DFT results

HSE06@PBE gives KLaSn2O6 in P4/mmm (at 2.5 GPa) a computed electronic band gap of 2.9 eV. r2SCAN predicts that trigonal HfSiC<sub>2</sub> in P3m1, #156 has a density of states within about 0.4 eV of the Fermi energy of 0.334 states/eV per atom. MACE-MPA-0 (machine-learned potential) gives cubic LaIn<sub>3</sub> in Pm-3m, #221 a lowest ω<sub>opt</sub>(Γ) (< 0 if imaginary) of 66.78 1/cm. r2SCAN gives a 2D sheet of ordered HfSe<sub>0.25</sub>S<sub>1.75</sub> a computed direct band gap of 1.361 eV. AM05 gives orthorhombic ordered ZnS<sub>0.5</sub>Se<sub>0.5</sub> in Ima2, #46 a computed electronic band gap of 1.7 eV. RPBE predicts that orthorhombic Zr<sub>2</sub>TiSiO<sub>8</sub> in Cmm2, #35 (remark: doubtful: it includes the strain energy of another functional's geometry) has a formation energy from the elements of -2.8 eV per atom. r2SCAN predicts that body-centered cubic niobium has a density of states within about 0.2 eV of the Fermi energy of 1.458 states/eV per atom and an average Fermi velocity of 5.809 10⁵ m/s. PBE gives LaYTaNbO8 in P2 (+1.5% biaxial strain in the (001) plane) an electron effective mass m* of 2.49 mₑ. PBE predicts that rhombohedral GaAlAsBi in R3m, #160 (-0.5% biaxial strain in the (11-20) plane) has a unit-cell edge length c of 21.08 Å, a density ρ of 5.588 g/cm^3, a mean NN distance of 2.560 Å, a shortest Al nearest-neighbour distance of 2.477 Å, a maximum first-shell Al–neighbour separation r<sub>max</sub> of 2.702 Å and a strain perpendicular to the (11-20) plane of 0.345 %. PBEsol predicts that V2STe2 in P-6m2 (spins ferromagnetic) has an average volume per atom of 21 Å³/atom. PBE predicts that trigonal MgCuZn<sub>4</sub>O<sub>6</sub> in P3m1, #156 has a formation energy from the elements of -1.5 eV per atom. r2SCAN+rVV10 gives tetragonal SnMgO<sub>2</sub> in P4mm, #99 a computed direct band gap of 2.271 eV.